{"formula": "InGaSe₃", "sg": "R3c", "xc": "PBE", "unit cell dimension a [Å]": 6.806, "c [Å]": 18.34, "ρ_calc [g cm⁻³]": 5.709, "⟨d_NN⟩ [Å]": 2.576, "smallest interatomic separation [Å]": 2.539}
{"formula": "BeF2", "sg": "P6222", "case": "(10-11) surface, 13.3 Å film", "xc": "PBE+D3(BJ)", "electron affinity χ [eV]": 2.61}
{"formula": "InGaAl2O6", "sg": "R3", "case": "Pb substituting for Al (site 2 of 2), 1 in 8", "xc": "PBEsol", "unit cell dimension a [Å]": 5.113, "c [Å]": 13.46, "mean dopant–neighbour distance over the 6 closest atoms [Å]": 2.272, "per-atom volume change ΔV/V_0 [%]": 3.353}
{"formula": "AlInGa₂Zn₂O₈", "sg": "Pm", "xc": "MACE-MPA-0 (machine-learned potential)", "compression modulus [GPa]": 160}